{"compound": "gaseous IrCp(CO)(OH2)", "system": "name: aqua(carbonyl)(cyclopentadienyl)iridium", "method": "G0W0@ωB97X-D3(BJ)//ωB97X-D3(BJ)", "remark": "not checked against measurements", "binding energy of occupied level 13, counted from the highest, with levels of like energy grouped [eV]": 16.7, "binding energy of occupied level 14, counted from the highest, with levels of like energy grouped [eV]": 17.6, "binding energy of occupied level 15, counted from the highest, with levels of like energy grouped [eV]": 17.9, "binding energy of occupied level 16, counted from the highest, with levels of like energy grouped [eV]": 18.0, "binding energy of occupied level 17, counted from the highest, with levels of like energy grouped [eV]": 20.3, "binding energy of occupied level 18, counted from the highest, with levels of like energy grouped [eV]": 22.6}
{"compound": "gaseous Co(CO)2(NO)(PMe3)", "system": "name: dicarbonyl(nitrosyl)(trimethylphosphine)cobalt", "method": "G0W0@ωB97X-D3(BJ)//ωB97X-D3(BJ)", "remark": "not checked against measurements; spin-contaminated", "binding energy of occupied level 13, counted from the highest, with levels of like energy grouped [eV]": 14.5, "binding energy of occupied level 14, counted from the highest, with levels of like energy grouped [eV]": 14.6, "binding energy of occupied level 15, counted from the highest, with levels of like energy grouped [eV]": 14.7, "binding energy of occupied level 16, counted from the highest, with levels of like energy grouped [eV]": 14.7, "binding energy of occupied level 17, counted from the highest, with levels of like energy grouped [eV]": 15.3, "binding energy of occupied level 18, counted from the highest, with levels of like energy grouped [eV]": 15.3}
{"compound": "gaseous SiEt2Cl2", "system": "name: dichlorodiethylsilane", "method": "G0W0@ωB97X-D3(BJ)//ωB97X-D3(BJ)", "binding energy of occupied level 13, counted from the highest, with levels of like energy grouped [eV]": 17.0}
{"compound": "gaseous MoCl2(CO)", "system": "name: carbonyldichloromolybdenum", "method": "G0W0@ωB97X-D3(BJ)//ωB97X-D3(BJ)", "remark": "not checked against measurements; a ground state's spin is unsure", "binding energy of occupied level 13, counted from the highest, with levels of like energy grouped [eV]": 17.1, "binding energy of occupied level 14, counted from the highest, with levels of like energy grouped [eV]": 17.1, "binding energy of occupied level 15, counted from the highest, with levels of like energy grouped [eV]": 17.6, "binding energy of occupied level 16, counted from the highest, with levels of like energy grouped [eV]": 20.4, "binding energy of occupied level 17, counted from the highest, with levels of like energy grouped [eV]": 24.2, "binding energy of occupied level 18, counted from the highest, with levels of like energy grouped [eV]": 24.4}